Calculated properties

Q: What does DFT (PBEsol) give for orthorhombic Hf2SnSiO8 [Imm2, orthorhombic]?
A: The electron effective mass is 0.49 electron masses.

Task: estimate the DFT (PBE) result for cubic Ru3RhN [Pm-3m, cubic].
Answer: formation energy 0.29 eV per atom

Q: What does r2SCAN meta-GGA give for cubic KCaZrTaO6 [F-43m, cubic] (at 8 GPa)?
A: The volume is 12.9 Å³ per atom.

Task: estimate the r2SCAN meta-GGA result for cubic Ni4In5Ga3 [P-43m, cubic].
Answer: volume 17.8 Å³ per atom

Q: What does r2SCAN meta-GGA give for rhombohedral Mn4O3S3 [R32, rhombohedral]?
A: The largest spin moment on one atom is 4.255 μB.

Task: estimate the r2SCAN meta-GGA result for tetragonal BaCaNb2O6 [P4/mmm, tetragonal].
Answer: volume 13.3 Å³ per atom

Task: estimate the DFT-LDA result for rhombohedral HgZnSTe [R3m, rhombohedral] (at 6 GPa) (remark: without LO-TO splitting).
Answer: highest zone-center phonon 364 cm⁻¹

Q: What does MACE-MPA-0 (machine-learned potential) give for hexagonal Th2AlAu3 [P-6m2, hexagonal]?
A: The shear modulus (Hill average) is 34.23 GPa, the Young's modulus (Hill average) is 92.23 GPa, the elastic constant C11 is 184.0 GPa, the elastic constant C12 is 107.1 GPa, the elastic constant C13 is 75.75 GPa and the elastic constant C33 is 97.32 GPa.